We ran r2SCAN+rVV10 on an unsupported (-111) nanosheet comprising 3 cationic layers of m-ZrO2 (P21/c) (4 H2O(ads) per side per cell, cell area 44 Å²) (remark: not checked against measurements; some molecules are loosely bound and turn easily; sensitive to the arrangement of H) and found that its interlayer relaxation between cation layers 2 and 3 relative to the bulk (numbered from the surface with the higher vacuum level) is 0.0 %.